We ran DFT (r2SCAN) on La₃LuO₆ (P3m1) (uniaxially strained by +1.2% along [0001]) and found that its min. optical phonon freq. at Γ (imag. as negative) is 55.95 cm-1, its mean clamped-ion dielectric constant is 4.401, its polarization-averaged long-wavelength refractive index is 2.098 and its birefringence Δn (ne − no) is -0.039.